DFT results

We ran r2SCAN+U on ZnCrO5P (C2/c) and found that its electron mass (at 3° from the normal to the bc plane) is 1.3 m_e, its electron mass (along b) is 2.9 m_e and its electron mass (at 3° from c) is 11 m_e.

When Rh4Pt3Sn (C2/m) is calculated with r2SCAN, the mean Bader basin volume (Rh) is 14.3 Å³, the mean Bader basin volume (Pt) is 16.3 Å³ and the mean Bader basin volume (Sn) is 13.7 Å³.

We ran r2SCAN on Al3GaPt4La2 (P-4m2) (remark: elastically unstable) and found that its density is 10.3 g/cm³.

We ran r2SCAN on kröhnkite-type Na2Cd(SO4)2·2H2O and found that its mean Bader charge (Na) is 0.91 e, its mean Bader charge (Cd) is 1.45 e, its mean Bader charge (H) is 0.65 e, its mean Bader charge (S) is 4.07 e and its mean Bader charge (O) is -1.40 e.